First-principles data

r2SCAN+rVV10 run on isolated Sb atom on suspended pristine bilayer SiO₂ (hexagonal), activated state for permeation through the membrane (remark: the top is a crossing of two electronic states) finished: d⊥ from the sheet mid-plane = 1.59 Å, atoms-in-molecules (AIM) charge on Sb = 0.14 e, μ_Sb (Hirshfeld) = 0.58 Bohr magnetons, total spin moment M_tot = 3 Bohr magnetons, nearest-neighbor Sb–O distance = 2.66 Å, nearest-neighbor Sb–Si distance = 3.08 Å
r2SCAN+rVV10 run on isolated Li atom on free-standing monolayer 1H-MoS₂ containing a tilt grain boundary of misorientation angle 21.8° made of 5- and 7-membered rings with Mo-Mo homoelemental bonds, activated state for permeation through the membrane finished: d⊥ from the sheet mid-plane = 0.00 Å, atoms-in-molecules (AIM) charge on Li = 0.80 e, μ_Li (Hirshfeld) = 0.02 Bohr magnetons, total spin moment M_tot = 1 Bohr magnetons, nearest-neighbor Li–S distance = 2.23 Å, nearest-neighbor Li–Mo distance = 2.33 Å
r2SCAN+rVV10 run on one Hf atom on free-standing pristine monolayer 1T-PtS2, at its deepest site finished: d⊥ from the sheet mid-plane = 0.33 Å, atoms-in-molecules (AIM) charge on Hf = 2.16 e, μ_Hf (Hirshfeld) = 0.00 Bohr magnetons, total spin moment M_tot = 0 Bohr magnetons, nearest-neighbor Hf–S distance = 2.43 Å, nearest-neighbor Hf–Pt distance = 2.51 Å
r2SCAN+rVV10 run on single Cu adatom on free-standing monolayer h-BN with one B monovacancy under 4% biaxial tensile strain, in its adsorbed configuration (remark: this method missed its lab check) finished: d⊥ from the sheet mid-plane = 0.61 Å
r2SCAN+rVV10 run on single Bi atom on freestanding 1H-phase WS₂ monolayer with both S atoms removed from each of two neighbouring columns, activated state for permeation through the membrane finished: d⊥ from the sheet mid-plane = 0.00 Å, atoms-in-molecules (AIM) charge on Bi = -0.27 e, μ_Bi (Hirshfeld) = 0.03 Bohr magnetons, total spin moment M_tot = 1 Bohr magnetons, nearest-neighbor Bi–W distance = 2.54 Å, energy penalty for distorting the sheet = 5.66 eV
r2SCAN+rVV10 run on one Na atom on free-standing monolayer 1T-PtS2 with two S vacancies, one in each face and as close as they can be, at the transition state for passing through finished: d⊥ from the sheet mid-plane = 0.61 Å, atoms-in-molecules (AIM) charge on Na = 0.82 e, μ_Na (Hirshfeld) = 0.02 Bohr magnetons, total spin moment M_tot = 1 Bohr magnetons, nearest-neighbor Na–Pt distance = 2.56 Å, nearest-neighbor Na–S distance = 2.83 Å
r2SCAN+rVV10 run on one Hf atom on a free-standing octahedral (1T) SnS₂ monolayer missing one S atom from the upper face and a nearest S atom from the lower face, in its adsorbed configuration (remark: this method missed its lab check) finished: d⊥ from the sheet mid-plane = 1.43 Å
r2SCAN+rVV10 run on one Ni atom on free-standing monolayer 1T-TiS2 with two S vacancies, one in each face and as close as they can be, where it lands (remark: this method missed its lab check) finished: d⊥ from the sheet mid-plane = 1.88 Å
r2SCAN+rVV10 run on one In atom on free-standing pristine monolayer 1H-MoTe2, at the transition state for passing through finished: d⊥ from the sheet mid-plane = 2.32 Å, atoms-in-molecules (AIM) charge on In = 0.56 e, μ_In (Hirshfeld) = 0.20 Bohr magnetons, total spin moment M_tot = 1 Bohr magnetons, nearest-neighbor In–Te distance = 2.67 Å, nearest-neighbor In–Mo distance = 3.05 Å
r2SCAN+rVV10 run on one Sr atom on free-standing single-layer h-BN with a one-ring hole of six atoms, mono-H-terminated at its 6 rim atoms, in its adsorbed configuration (remark: this method missed its lab check) finished: d⊥ from the sheet mid-plane = 2.85 Å
r2SCAN+rVV10 run on isolated Mo atom on free-standing monolayer 1H-MoS₂ containing a tilt grain boundary of misorientation angle 21.8° made of 5- and 7-membered rings with S-S homoelemental bonds, in its adsorbed configuration (remark: this method missed its lab check) finished: d⊥ from the sheet mid-plane = 0.00 Å
r2SCAN+rVV10 run on Rh adatom on freestanding h-BN monolayer with one missing hexagonal ring (six atoms), in its adsorbed configuration (remark: this method missed its lab check) finished: d⊥ from the sheet mid-plane = 0.01 Å